First-principles data

| Formula | Case | Method | Remark | Result |
|---|---|---|---|---|
| clean (0001) surface of ruthenium | O atom (bonded to C, and to Ru of the surface) of intact adsorbed Ru(acac)3, adsorbate coverage of 0.63 per nm² | r2SCAN+rVV10 | partly dissociated, with a bond stretched by over 18% | r(O-C) 1.30 Å; adsorbate–surface O–Ru bond length 2.05 Å; vertical position with respect to the top non-H surface atom prior to adsorption 2.0 Å |
| amorphous SiO2 surface with OSiMe3 and OH densities of 2.1 and 2.1 nm⁻², respectively | O atom (in C4H8O; bonded to C, and to Si of the surface) of reacted butanal (turned into C5H11O (with CH3 from the slab, on Si)), adsorbate coverage of 0.69 per nm² | r2SCAN+rVV10 | one small patch, and a learned potential made the glass; the surface is metastable, as it has a lower form; other products may be lower | r(O-C) 1.44 Å; adsorbate–surface O–Si bond length 1.64 Å; vertical position with respect to the top non-H surface atom prior to adsorption -0.4 Å |
| hydroxylated ZnO(10-10) surface of wurtzite with 3.0 terminal OH, 3.0 bridging OH and 3.0 H2O molecules per nm² | O atom (in C4H10AlO; bonded to C and Al; accepting an H bond from O) of the adsorbed product of the step O-H* + AlMe2(OiPr) → O-AlMe(OiPr)* + CH4, adsorbate coverage of 0.75 per nm² | r2SCAN+rVV10 | the product may have lower forms | r(O-C) 1.42 Å; r(O-Al) 1.76 Å; d(H···A) of the H-bond accepted from O 1.68 Å; vertical position with respect to the top non-H surface atom prior to adsorption 0.9 Å |
| bare β-Ga2O3(010) | O atom (bonded to C, and to Ga of the surface) of intact adsorbed acetylacetone (enol), coverage 0.73 per nm² | r2SCAN+rVV10 | the surface is metastable, as it has a lower form; at best metastable, as a reacted form is lower; a bond of the surface opens | r(O-C) 1.27 Å; adsorbate–surface O–Ga bond length 1.88 Å; vertical position with respect to the top non-H surface atom prior to adsorption 1.4 Å |